Calculated properties

Formula & Symmetry & Functional & Result \\
\hline
tetragonal GaY2La & P4/mmm, tetragonal & r²SCAN & width of hyperbolic range 0.00 eV; mean interband ε2 from 800 to 2500 nm 31 \\
tetragonal SnMnK2Te4 & I-42m, tetragonal & r2SCAN+rVV10 & hole mass (in the ab plane) 1.2 m_e; hole mass (along c) 1.4 m_e \\
rock-salt InSe & Fm-3m, cubic & r²SCAN & elastic constant (C11) 67.8 GPa; elastic constant (C12) 52.8 GPa; elastic constant (C44) 16.2 GPa \\
orthorhombic In5Y3 & Cmcm, orthorhombic & r²SCAN & elastic constant (C44) 18.4 GPa; elastic constant (C55) 26.9 GPa; elastic constant (C66) 30.1 GPa \\